Computed values

r2SCAN+rVV10 run on LiZr₂RhIrCuSn₂ [R3m] finished: density = 9.79 g/cm3, formation energy ΔEcp relative to the most competing phases = 38 meV per atom, cohesive energy Ec = 5.47 eV/atom
r2SCAN run on MnRuSn [P4/nmm] finished: density = 8.36 g/cm3, formation energy ΔEcp relative to the most competing phases = 33 meV per atom, cohesive energy Ec = 4.40 eV/atom, density of states at the Fermi level = 0.28 per eV per atom
r2SCAN run on BaSn₂Bi₂ [R3̄m] finished: density = 7.19 g/cm3, formation energy ΔEcp relative to the most competing phases = 73 meV per atom, density of states at the Fermi level = 0.03 per eV per atom
r2SCAN run on KBiTi₂O₆ [Pmm2] finished: density = 5.58 g/cm3, cohesive energy Ec = 5.64 eV/atom; vs measured: K0.5Bi0.5TiO3 (alloy, tetragonal, P4mm): density 5.77 g/cm³ (ceramic, 298 K, X-ray density, powder XRD Rietveld)